Simulation summary

monoclinic HfNbN2 in C2/m by PET-MAD-S 1.6 (machine-learned potential) → energy relative to the C2/m order 40.91 meV/atom